First-principles data

Ta<sub>6</sub>PdPt [Pm-3, #200] | SCAN | average volume per atom: 16.8 Å3/atom
Ca<sub>2</sub>InGaN<sub>2</sub> [P4mm, #99], H<sub>i</sub>[0] defect, 24 atoms per supercell | r2SCAN meta-GGA | max. displacement of host atoms: 0.173 Å